Simulation summary

At the DFT (r2SCAN) level, hexagonal As₂Ru₃SiZr₃ (P6̄2m) shows an atomic volume of 16.2 Å³ per atom.

According to DFT (r2SCAN), yavapaiite-type BaGeO₈P₂ has a ρ_calc of 4.24 g cm⁻³ and a cohesive energy of 5.51 eV per atom.

At the r²SCAN+U level, ZnNiF6 (P312) shows a bulk elastic modulus of 85 GPa.

According to DFT (PBE), triclinic tantalum ruthenium rhodium boride (Ta₂Ru₃RhB₄) (P1) has an ωp,min over all directions of 1.39 eV, a largest plasma energy ħω_p along any direction of 2.16 eV, a root mean square Fermi velocity of 1.28 10⁵ m/s, a ρλ product of 20.4 10⁻¹⁶ Ω m², a resistivity–mean free path product along the most favorable axis of 14.6 10⁻¹⁶ Ω m² and a ρλ figure of merit along the least favorable axis of 32.1 10⁻¹⁶ Ω m².

At the DFT (r2SCAN) level, tetragonal Mg-Pd-Pt compound Mg₃PdPt₂ (P4/mmm) shows a ΔEf of -0.85 eV per atom.

At the DFT (PBEsol) level, hexagonal Ba-Tl-Sn compound BaTlSn₄ (P6/mmm) shows an intrinsic resistivity at 300 K of 26.4 μΩ·cm.

At the r²SCAN+rVV10 level, orthorhombic platinum hydride (Pt₂H) (Cmm2) shows a ΔEf of 0.08 eV per atom.

At the Boltzmann equation in PET-MAD, on a structure that the potential relaxed and DFT didn't level, orthorhombic potassium thallium antimonide (K₂TlSb₂) (Pnma) (temperature: 300) shows a ratio of coherences' conductivity κC to total lattice thermal conductivity at room temperature (Boltzmann equation, machine-learned force field) of 37 %, a proportion of heat-carrying phonon scattering due to 4-phonon interactions at room temperature (Peierls-Boltzmann equation, machine-learning force field) of 17 % and a MLIP-BTE mean free path Λ50 at 50% thermal conductivity accumulation at room temperature of 8.1 nm.

At the DFT (r2SCAN) level, hexagonal magnesium rhodium phosphide (MgRh₆P₄) (P6̄m2) shows a width of the hyperbolic energy window of 0.00 eV, a C*ab of 3, a lightness index L* of 73, a color coordinate a* of 3, a color coordinate b* of -1 and an α_sol (flat surface) of 49 %.

According to r²SCAN+rVV10, trigonal platinum zirconium selenide (PtZrSe₄) (P3̄m1) has a ΔEf of -1.00 eV per atom.

At the DFT (r2SCAN) level, YbCdPb (P63mc) shows a r2SCAN resistivity of a square wire of width 8 nm at room temperature of 69.2 μΩ·cm.

According to DFT (r2SCAN), tetragonal Hf-Bi compound HfBi (P4/nmm) has an intrinsic resistivity at 300 K of 29.5 μΩ·cm.

According to r²SCAN+rVV10, triclinic O₁₁S₃Sr₂ (P1) has a frequency of the lowest-lying optical mode of 58 cm⁻¹, a frequency of the highest optical mode at the Γ point (LO–TO splitting included) of 1330 cm⁻¹, a total hyperbolic bandwidth of 432 cm⁻¹ and a lowest polar phonon frequency of 86 cm⁻¹.

According to r²SCAN+rVV10, rhombohedral CKNSe (R3m) has an atomic volume of 23.8 Å³ per atom.

According to DFT (r2SCAN), tetragonal ytterbium nickel nitride (YbNiN) (P4₂/mmc) has a ρ_calc of 9.75 g cm⁻³, a cohesive energy of 4.78 eV per atom and a density of states at the Fermi level of 0.939 per eV per atom.

According to r²SCAN's bands with HSE06's correction to the gap (with spin-orbit coupling), rhombohedral thallium scandium selenide (TlScSe₂) (R3̄m) (temperature: 600, carriers: electrons, doping: 19) has a computed band gap including spin-orbit coupling of 0.93 eV.